Computed values

At the PET-OMat-S (machine-learned potential) level, SnGe2SSe2 [P3m1] shows a K0 of 34 GPa.

At the optPBE-vdW level, substitutional Co on the Fe site in tetragonal FeGa₃ [P4₂/mnm] (1 in 8) (remark: doubtful: it includes the strain energy of another functional's geometry) shows a substitution energy E_sub of 0.01 eV.

According to PBEsol+U, Ba2CaRuFe2O9 [P-3m1] has a theoretical energy band gap of 0.00 eV.

At the PBEsol level, the (100) surface of Co2Ge [Pnma] (9.9 Å film) shows an electronic DOS in a window of about ±0.2 eV centered on the Fermi energy of 1.228 states/eV per atom, a DOS spin polarization near EF of -50.07 % and a maximum local spin moment of 1.382 μB.

According to r2SCAN, tetragonal Mn₂FePdNi₂ [P4mm] has a formation energy of -0.23 eV per atom.

At the PBEsol level, hexagonal Na₂AgAuTe₂(112̄0) [P6̄m2] (7.0 Å film) shows a theoretical lowest direct band-gap energy E_dir of 1.320 eV.

At the r2SCAN level, tetragonal PtAg(110) [P4/nmm] (3.9 Å film) shows a surface energy γ of 1.62 J m⁻².

At the HSE06 level, neutral antisite Au on the Sc sublattice in tetragonal ScPdAuAg [I4̄m2] (32-atom cell) shows an electronic DOS in a window of about ±0.4 eV centered on the Fermi energy of 0.341 states/eV per atom.

According to HISS, Hf2V2C3 [C2/m] has an electronic DOS in a window of about ±0.2 eV centered on the Fermi energy of 0.254 states/eV per atom.

At the BEEF-vdW level, Ta8In2SnPbC4 [Imm2] shows a theoretical energy band gap of 0.00 eV.

At the r2SCAN level, substitutional Mn on the Cr site in tetragonal V₃Cr [P4/mmm] (1 in 8) shows a cell parameter a of 2.921 Å, a c lattice constant of 5.943 Å, an average nearest-neighbor distance at the 8-coordinate dopant site of 2.497 Å and a relative change in mean atomic volume of -0.330 %.

At the LDA level, a neutral Be self-interstitial in trigonal NaLiBe₂As₂ [P3̄m1] (54-atom cell) (remark: doubtful) shows a total spin moment per cell of 0.445 μB and a maximum local spin moment of 0.048 μB.